Computed values

Compound & Symmetry & Case & Method & Remark & Result \\
\hline
wurtzite AlN & P63mc & Mg_Al–C_N complex, charge 0, spin 1, about Cs symmetry, nucleus: Al with 3 N at 1.86 to 1.90 Å and 1 C at 1.95 Å, 1.95 Å from the atom with the most spin & PBEsol on HSE06 geometries & the ground state is unsure; the isotropic part lacks core polarization & isotropic ²⁷Al hyperfine coupling a -20.2 MHz; axial ²⁷Al hyperfine coupling b (A∥ = a + 2b) 0.87 MHz \\
Si vacancy near the SiO2/SiC (4H) interface on the polar faces, structure model 3 & - & site bonded to 3 C + 1 O, 0.6 Å into 4H-SiC from interface 1 on its Si face (0001) against SiO2 & HSE06 hybrid DFT & one site in one model; the defect moves or rebonds away from this site; includes a wider rearrangement of the stack; this method missed its lab check & transition level above valence band of 4H-SiC (0/-2) 2.27 eV; transition level below conduction band of 4H-SiC (0/-2) 0.86 eV; transition level above valence band of amorphous SiO2 (0/-2) 4.79 eV; transition level below conduction band of amorphous SiO2 (0/-2) 2.68 eV \\
amorphous In-Ga-O with In:Ga = 2:1 & - & Ga atom (bonded to 5 O; to 4 O without the defect; 2.80 Å from the defect) at an O vacancy holding two H (charge 0; as two H on metals; the missing O was bonded to 2 In and 2 Ga; nearest metals In at 1.9 Å, Ga at 2.1 Å, In at 2.1 Å, Ga at 2.9 Å and Ga at 3.4 Å) & r2SCAN meta-GGA & such values missed their lab check; a learned potential made the glass; includes a lasting rearrangement of the glass & quadrupole coupling C_Q of ⁷¹Ga 29.3 MHz; field-gradient asymmetry η 0.29 \\
gas-phase ligand exchange Co(EtCp)2 + AlH3 → CoH(EtCp) + AlH2(EtCp) & - & - & PW6B95-D3(BJ)//ωB97X-D3(BJ) & not checked against measurements & transition-state enthalpy at 298 K (relative to the separated reactants, doublet path, step 2 of 2) -39.0 kJ/mol \\
H-covered Ge(110) surface, apart from the reacting sites & - & reaction F* + H* → HF(g) (recombinative desorption) at two bonded surface atoms (Ge-F and Ge-H), 1.36 nm² supercell & rev-vdW-DF2//r2SCAN+rVV10 & not checked against measurements & reaction energy (to the separated products) 1.40 eV; reaction energy (to the adsorbed products, before desorption) 1.10 eV; desorption energy of the gaseous product 0.30 eV \\
product-complex minimum on the gas-phase potential energy surface for the protolysis Pt(NH2)F5 + NH3 → Pt(NH2)2F4 + HF & - & total spin 1 & r2SCAN-D4//ωB97X-D3(BJ) & not checked against measurements; strong spin-orbit coupling is left out & enthalpy at 298 K relative to the separated reactants -154.1 kJ/mol \\
amorphous In-Zn-O with In:Zn = 1:1 & - & In atom (bonded to 6 O at 2.10 to 2.34 Å), defect-free quenched configuration #6 & r2SCAN meta-GGA & such values missed their lab check, which had only other elements; a learned potential made the glass & quadrupole coupling C_Q of ¹¹⁵In -266 MHz; field-gradient asymmetry η 0.66 \\
Re adatom on free-standing monolayer 2H-WSe2 & - & - & rev-vdW-DF2 & the same atoms are lower as another defect; such values missed their lab check & transition level above valence band (+1/0) 0.25 eV; transition level below conduction band (+1/0) 1.35 eV; transition level relative to the vacuum level (+1/0) -5.07 eV; transition level above valence band (0/-1) 0.98 eV; transition level below conduction band (0/-1) 0.62 eV; transition level relative to the vacuum level (0/-1) -4.33 eV \\
baddeleyite-type HfO2 & - & V_O–Si_Hf complex, 3-fold Hf-coordinated O site, mean distance 2.08 Å, total magnetic moment 1 μB for q = +1 and 0 μB for q = 0, metastable configuration for q = +1 & HISS + one-dimensional multiphonon theory with HSE06 coupling & one charge is never the lowest (negative U); near or past the s-wave limit, so it only shows fast capture; depends on where the coupling is taken; such values missed their lab check badly, and real capture can be far faster & direct multiphonon capture cross-section at 300 K (electron capture at charge +1) 1.3e-14 cm² \\
amorphous Ga-Zn oxide (Ga:Zn = 2:1) & - & O atom (bonded to 3 Ga; 2.99 Å from the defect) at an O vacancy (charge 0; the missing O was bonded to 2 Ga and 1 Zn; nearest metals Zn at 1.3 Å, Ga at 1.6 Å, Ga at 2.8 Å, Ga at 3.2 Å and Ga at 3.5 Å) & r2SCAN meta-GGA & such values missed their lab check; a learned potential made the glass; includes a lasting rearrangement of the glass & quadrupole coupling C_Q of ¹⁷O 5.29 MHz; field-gradient asymmetry η 0.85 \\
monoclinic ZrO2 & P21/c & Hf_Zr–C_O complex, charge +4, at a 3-fold site of O, C1 symmetry, local vibrational mode: the 2nd highest of 3, an asymmetric O-C-O stretch & RPBE at r2SCAN's lattice & its lab check passed, but had no case like this; the structure may be metastable in r2SCAN & harmonic wavenumber 1159 cm-1 \\
MgZnO2 & Pmc21 & Li on Zn's site, an ordered alloy & r2SCAN with HSE06 band edges + a polaron self-interaction correction & this method missed its lab check on levels & zero phonon line (electron capture at charge 0) 2.70 eV; relaxation energy (electron capture at charge 0) 0.83 eV; mean phonon energy (electron capture at charge 0) 56 meV; lower bound on the Huang Rhys factor (electron capture at charge 0) 14.8; classical barrier to nonradiative capture (electron capture at charge 0) 1.05 eV; emission width at 300 K (electron capture at charge 0) 0.57 eV \\
HfB2 & P6/mmm & Y on Hf's site, rich limits set by the pure elements or spontaneous vacancies, ignoring other compounds & r2SCAN meta-GGA & not checked against measurements; may not be converged with the cell's size & solution energy (Hf-rich, Y from bulk Y) 1.29 eV; solution energy (B-rich, Y from bulk Y) -1.92 eV \\
decomposition of SiBrN(CH3)2* into SiN(CH3)2* and Br* over the Mo/Si-terminated (110) facet of MoSi2 in its tetragonal phase & - & - & r2SCAN+rVV10//rev-vdW-DF2 & the same calculation in rev-vdW-DF2 missed its lab check; the saddle has no imaginary mode on a rigid slab & activation barrier from the adsorbed reactant 0.57 eV \\
amorphous In-Ga oxide (In:Ga = 3:1) & - & 11 O atoms (those within 4 Å of the defect) at interstitial H (charge -1; as H on metal; nearest metals Ga at 1.6 Å, In at 2.3 Å, In at 3.0 Å, Ga at 3.4 Å and In at 3.5 Å) & r2SCAN meta-GGA & not checked against measurements; a learned potential made the glass; usually not the lowest form at this charge; includes a lasting rearrangement of the glass; without the cell's charged background, about 0.2 eV higher per unit of positive charge & mean initial-state O 1s binding-energy shift (relative to the same atoms without the defect) -0.12 eV \\
amorphous In-Ga-Zn-O (In:Ga:Zn = 2:3:1) & - & O atom (bonded to 1 In, 1 Ga and 1 Zn; 3.46 Å from the defect) at an O vacancy (charge 0; the missing O was bonded to 2 Ga and 1 Zn; nearest metals Ga at 1.5 Å, Zn at 1.8 Å, In at 2.5 Å, Ga at 3.0 Å and Zn at 3.2 Å) & r2SCAN meta-GGA & not checked against measurements; a learned potential made the glass; with the core hole its sign may differ & initial-state O 1s binding-energy shift (relative to its element's mean in the defect-free film) -0.35 eV; initial-state O 1s binding-energy shift (relative to the same atom without the defect) -0.12 eV \\
La2O3 & P-3m1 & A-type, tensile loading along [2-1-10], other stresses relaxed & r2SCAN meta-GGA & - & strain energy (at 1% tensile strain) 0.4 meV/atom; strain energy (at 2.5% tensile strain) 2.7 meV/atom; strain energy (at 5% tensile strain) 10.6 meV/atom \\
MgSiO3 glass & - & reaction Mg-O + NH3 → Mg-NH2 + H-O of one molecule with one Mg-O bond, reacting bond 1.88 Å, picked for a low product, attacked Mg CN(O) = 4, leaving O CN = 1 Si + 2 Mg, angles to the bond 118°/119° & PBE0-D3(BJ) on r2SCAN+rVV10 geometries & a learned potential made the glass; the attacked bond doesn't fully break & calculated gap of the cell at Γ (at the transition state) 6.39 eV; calculated gap of the cell at Γ (in the product) 5.96 eV \\
beta-Ga2O3 & C2/m & Fe on Ga's site next to interstitial H, on the Ga site with 6 O neighbours at a mean 2.00 Å, net spin 4 μB at charge +2 and 5 μB at charge +1 & HSE06 + one-dimensional multiphonon theory & the pair isn't bound at some charges; the host also self-traps holes; the repulsion is overstated; such values missed their lab check badly, and real capture can be far faster & direct multiphonon capture cross-section at 300 K (hole capture at charge +1) 8.6e-22 cm²; direct multiphonon capture cross-section at 150 K (hole capture at charge +1) 7.3e-24 cm²; direct multiphonon capture cross-section at 450 K (hole capture at charge +1) 1e-20 cm²; direct multiphonon capture coefficient at 300 K (hole capture at charge +1) 5.2e-15 cm³/s; activation energy of the capture cross-section near 300 K (hole capture at charge +1) 0.17 eV \\
gaseous Mg(tBu)2 & - & name: bis(tert-butyl)magnesium & binary-encounter-Bethe (BEB) theory on G0W0 levels//ωB97X-D3(BJ) & not checked against measurements & electron-impact ionization rate coefficient (Maxwellian electrons, kT = 2 eV) 1.2e-15 m³/s; electron-impact ionization rate coefficient (Maxwellian electrons, kT = 3 eV) 7.8e-15 m³/s; electron-impact ionization rate coefficient (Maxwellian electrons, kT = 5 eV) 4.4e-14 m³/s; electron-impact ionization rate coefficient (Maxwellian electrons, kT = 10 eV) 2.1e-13 m³/s \\
the reactant complex of the gas-phase oxidative addition Ir(MeCp) + H2S → IrH(MeCp)(SH) & - & triplet & ωB97M-V//ωB97X-D3(BJ) & not checked against measurements; strong spin-orbit coupling is left out & enthalpy at 298 K relative to the separated reactants -159.4 kJ/mol \\
HF2⁻-induced splitting of MoO2(OH)-OMoO2OH (MoO3 model cluster) at its Mo–O bond under aqueous conditions & - & 3 additional explicit waters, etchant concentration 1 mol/L, via initial coordination of the entering group to the metal & ωB97M-V/SMD//B3LYP-D4 & this method missed its lab check; includes the metal's uptake of water; the metal may hold too few waters; forms with a further bridge, which can be much lower, were left out & electronic energy of the product complex relative to the separated reactants -130.1 kJ/mol \\
gaseous Si(CH2SiMe3)(OMe)3 & - & name: trimethoxy(trimethylsilylmethyl)silane & binary-encounter-Bethe (BEB) theory on G0W0 levels//ωB97X-D3(BJ) & not checked against measurements & total electron-impact ionization cross section at 100 eV 32.4 Å²; total electron-impact ionization cross section at 200 eV 25.8 Å²; total electron-impact ionization cross section at 500 eV 15.2 Å²; total electron-impact ionization cross section at 1000 eV 9.20 Å² \\
antiferrodistortive TiSrO3 & - & Co_Ti center, μ_tot(q = -1) = 4 μB, μ_tot(q = -2) = 3 μB & DD-r2SCAN & a real capture probably passes through an excited state; depends on the cell's size; may include a distortion of the host itself; such barriers missed their lab check, and real ones can be far lower & classical capture barrier from the configuration-coordinate curves (electron capture at charge -1) 0.15 eV; Marcus capture barrier (electron capture at charge -1) 0.17 eV; Marcus capture barrier (hole capture at charge -2) 0.28 eV \\
gaseous MoO2H & - & name: hydridodioxomolybdenum & G0W0@ωB97X-D3(BJ)//ωB97X-D3(BJ) & not checked against measurements & binding energy of occupied level 1 (counted from the highest, with levels of like energy grouped) 9.2 eV; binding energy of occupied level 2 (counted from the highest, with levels of like energy grouped) 11.7 eV; binding energy of occupied level 3 (counted from the highest, with levels of like energy grouped) 11.9 eV; binding energy of occupied level 4 (counted from the highest, with levels of like energy grouped) 12.7 eV; binding energy of occupied level 5 (counted from the highest, with levels of like energy grouped) 13.1 eV; binding energy of occupied level 6 (counted from the highest, with levels of like energy grouped) 13.3 eV \\
α-cristobalite SiO2(101) surface with 4.9 single silanol groups per nm² & - & band of the Si-O stretch of O bonded to Si and Ta (mixed with the motion of the slab's own bonds; one mode per cell) at the reacting site before the step Ta-O-H* + HfCl4 → Ta-O-HfCl3* + HCl (earlier: TaCl5 binds at O-H and loses Cl as HCl, then H2O replaces the grafted group's Cl with OH, releasing HCl (four times)), 1.6 nm² surface cell & r2SCAN+rVV10 & such values missed their lab check in r2SCAN+rVV10 & harmonic wavenumber 1042 cm-1; harmonic wavenumber with D in place of H 1040 cm-1 \\
HBr adsorbed on clean Si(100)-p(2×2) with tilted dimers, 5.1 molecules nm⁻² & - & removal of one surface atom as SiBr2(g), 1.18 nm² supercell & RPBE//r2SCAN+rVV10 & not checked against measurements; a rebuilt layer, which a real surface needn't reach; an upper bound & removal energy (at the easiest site found, with any ligands taken from the surface) 0.93 eV \\
BH2 on acac-precovered Ir(111) (1.9 acac/nm²) & - & 1.61 nm² cell, acac: acetylacetonate & RPBE//rev-vdW-DF2 & the same calculation in rev-vdW-DF2 missed its lab check on clean surfaces & formation energy (against BH3(g) and H2(g)) -1.58 eV \\
TiRu & Pm-3m & migration of the carbon interstitial & PBEsol + harmonic transition-state theory on rescaled r2SCAN geometries and vibrations & not checked against measurements & log10 of the diffusivity in m²/s (100 °C) -30.4; log10 of the diffusivity in m²/s (400 °C) -19.7; log10 of the diffusivity in m²/s (800 °C) -14.7; activation energy of diffusion (Arrhenius slope at 400 °C) 1.78 eV; log10 of the diffusion prefactor D0 in m²/s (400 °C) -6.4 \\
amorphous In-Ga-Zn-O (In:Ga:Zn = 4:1:1) & - & O atom (of a hydroxyl; neighbours Ga at 1.91 Å (which has 4 O), In at 2.28 Å (5 O), In at 2.61 Å (6 O); H at 0.970 Å; 0.97 Å from the defect) at interstitial H (charge -1; as a hydroxyl; nearest metals Ga at 2.4 Å, In at 2.7 Å, In at 2.7 Å, In at 2.9 Å and In at 3.1 Å) & r2SCAN meta-GGA & such values missed their lab check; a learned potential made the glass; metals trap two of the electrons, and in HSE06 such forms are almost never as stable as charge +1; includes a lasting rearrangement of the glass & quadrupole coupling C_Q of ¹⁷O -6.72 MHz; field-gradient asymmetry η 0.77 \\
ordered Ga0.75Al0.25P & P-43m & Ge_Al center, atomically ordered alloy & HSE06 hybrid DFT & - & distance from the Ge atom to its nearest neighbour, P (charge +1) 2.34 Å; displacement of the Ge atom from the lattice site (charge +1) 0.00 Å \\
lanthanum and vanadium co-doped tetragonal-phase HfO2 (P42/nmc), at 9.38% and 9.38% of cation sites, respectively & - & zero stress, one Hf26La3V3O64 special quasirandom structure (SQS) & r2SCAN+rVV10 & not checked against measurements; the tetragonal cell is distorted, and is tetragonal only on average & mean optical permittivity 4.91 \\